With MS2, we obtain for the (1 0 0) facet of K2HgO2 (I4/mmm, tetragonal) (7.8 Å film) (remark: doubtful: it includes the strain energy of another functional's geometry) a surface energy per unit area of 0.4 J m⁻².
With GGA-PBE, we obtain for the (11-20) facet of Ge3Si (P3m1, trigonal) (4.0 Å film, hydrogen-capped) an ionization potential (IP) of 5.5 eV.
With r²SCAN, we obtain for the (1 0 0) facet of t-HfO2 (8.9 Å film) a calculated band gap of 3.7 eV. When HfO2 (phase not stated) is measured, the band gap is 6.0 eV (gate oxide).
With GGA-PBEsol, we obtain for a neutral indium antisite on the aluminum site (In_Al) (site 2 of 3) in In2Al3As5 (Cm, monoclinic) (30-atom cell, from the pure elements) (remark: doubtful) a defect formation energy of 0.4 eV.
With LDA, we obtain for copper on the manganese site (Cu_Mn) in MnNiGa (P6_3/mmc, hexagonal) (1 in 12) a D(E) averaged from about 0.4 eV below to about 0.4 eV above E_F of 0.680 states/eV per atom, a spin polarization ratio near the Fermi energy of -22.76 %, a total magnetization of the cell of 33.76 μB and a largest on-site spin moment of 3.073 μB.
Calculations on oxygen on the nitrogen site (O_N) (next to 2 Al) in In2Al2N3P (Cm, monoclinic) (1 in 12) with MACE-MPA-0 (machine-learned potential) yield a substitution energy of -2.5 eV.
Calculations on the (110) surface of Y2Sc2InN5 (I4mm) (9.4 Å film) with GGA-PBE (remark: doubtful: it includes the strain energy of another functional's geometry) yield a surface energy per unit area of 0.9 J m⁻².
With GGA-PBEsol, we obtain for the (11-20) facet of Ca2NBr (R-3m, rhombohedral) (7.3 Å film) a mean nearest-neighbor separation of 2.431 Å, a slab thickness between the outermost nuclei of 6.113 Å and a shortest nearest-neighbor distance of 2.218 Å.
Calculations on the (11-20) facet of LiIr (P-6m2, hexagonal) (4.0 Å film) with RPBE (remark: doubtful: it includes the strain energy of another functional's geometry) yield a surface energy per unit area of 1.8 J m⁻².
With r²SCAN, we obtain for Pb substituting for Sc in ScInN2 (R-3m) (1 in 7) (remark: doubtful: it includes the strain energy of another functional's geometry) a substitution energy of 7.1 eV.
Calculations on HfReSi (P-62m) with GGA-PBEsol yield an E_f of -0.8 eV/atom.
Calculations on a (001) film of WSi2 (about 12 Å thick, with Ge for the outermost Si) with GGA-PBE yield an E_vac − E_F of 4.5 eV.